First-principles data

According to PET-OMAD-S+D3(BJ) (machine-learned potential), wurtzite CdSe (+1% uniaxial strain along [0001]) has an energy relative to the unstrained cell of 0.482 meV/atom and a uniaxial stress, positive in tension of 0.580 GPa.
According to DFT-PBE, SnGeSi₁₄ (P4̄2m, tetragonal) (+1.6% biaxial strain in the (001) plane) has an energy relative to the unstrained cell of 4.976 meV/atom and a mean in-plane stress, positive in tension of 2.317 GPa.
At the DFT-PBE level, HfO₂ (Pbca, orthorhombic) (+0.8% biaxial strain in the (001) plane) (remark: doubtful) shows an energy relative to the unstrained cell of 1.851 meV/atom.
At the PET-OMAD-S (machine-learned potential) level, InSc₅N₆ (Cmmm, orthorhombic) (-0.75% biaxial strain in the (100) plane) shows an energy relative to the unstrained cell of 1.762 meV/atom and a mean in-plane stress, positive in tension of -3.330 GPa.
According to DFT-PBEsol, TiSiO4 (Cmmm) (+2% biaxial strain in the (001) plane) has an energy relative to the unstrained cell of 9.135 meV/atom and a mean in-plane stress, positive in tension of 8.087 GPa.
According to DFT (LDA), InScN₂ (C2/m, monoclinic) (-1% biaxial strain in the (001) plane) has an energy relative to the unstrained cell of 2.946 meV/atom and a mean in-plane stress, positive in tension of -4.120 GPa.
According to SevenNet-l3i5 (machine-learned potential), AlScN₂ (P4/mmm, tetragonal) (+2.4% biaxial strain in the (100) plane) has an energy relative to the unstrained cell of 16.54 meV/atom and a mean in-plane stress, positive in tension of 10.48 GPa.
At the DFT-PBEsol level, SiGe (Pmma, orthorhombic) (-2% biaxial strain in the (010) plane) shows an energy relative to the unstrained cell of 9.975 meV/atom and a mean in-plane stress, positive in tension of -3.767 GPa.